{"compound": "H1 K1 Pd1(100) surface", "space_group": "Cmcm", "system": "8.2 Å thick film", "method": "HSE06 hybrid DFT", "distance between the film's outermost nuclei [Å]": 5.453, "shortest distance between two atoms [Å]": 1.720}
{"compound": "HfSnS4", "space_group": "P-3m1", "system": "Al substituting for Sn, 25% Al", "method": "r2SCAN+D3(BJ)", "remark": "doubtful: the moment doesn't fit the electron count, so bands are partly filled on this k-mesh", "net spin moment of the cell [μB]": 0.717, "largest spin moment on one atom [μB]": 0.238}
{"compound": "Co2 Cu2 Ni3(100) surface", "space_group": "I4mm", "system": "3.7 Å thick film", "method": "r2SCAN meta-GGA", "surface energy [J/m²]": 2.3}
{"compound": "fluorite-type PtAl2", "space_group": "Fm-3m", "system": "Mn substituting for Al, 1 in 16", "method": "r2SCAN+rVV10", "remark": "doubtful: it includes the strain energy of another functional's geometry", "substitution energy [eV]": 0.9}
{"compound": "cubic BAs", "space_group": "F-43m", "system": "In substituting for B, 1 in 27", "method": "v2-sregTM", "calculated widest gap near the Fermi level [eV]": 1.037, "calculated gap between filled and empty levels [eV]": 1.037, "experiment": "undoped BAs (zincblende, F-43m): band gap = 1.82 eV"}
{"compound": "Al7 Nb4 Ta2", "space_group": "R-3m", "method": "r2SCAN meta-GGA", "volume [Å³ per atom]": 16}
{"compound": "As4 Co1 Ni3 Y2", "space_group": "C222", "method": "PBEsol+DMFT", "largest lasting moment of a d shell in the paramagnet [μB]": 0.645, "largest instantaneous moment of a d shell [μB]": 1.486}
{"compound": "S1 Se1 Si1", "space_group": "P21/c", "system": "two-dimensional structure, 2L", "method": "HSE06+D3", "ionization potential [eV]": 6.9}
{"compound": "Ir2 Sn3", "space_group": "C2/c", "method": "DFT (PBEsol)", "bulk modulus [GPa]": 119}
{"compound": "Ba2 Cu1 O3", "space_group": "Immm", "system": "Pt-for-Cu substitution, 1 out of 5", "method": "PET-OMAD-S (machine-learned potential)", "substitution energy [eV]": 0.0}
{"compound": "S3 Ti2", "space_group": "P-31c", "system": "neutral missing Ti atom (site 1 of 3), 40-atom simulation cell, Ti-rich chemical potentials", "method": "DFT (PBEsol)", "formation energy [eV]": 3.8}
{"compound": "Ag1 Cu4 Ti1", "space_group": "F-43m", "system": "neutral Ag-on-Cu antisite, 24-atom supercell", "method": "DFT-LDA", "density of states within about 0.4 eV of the Fermi level [states/eV per atom]": 0.607}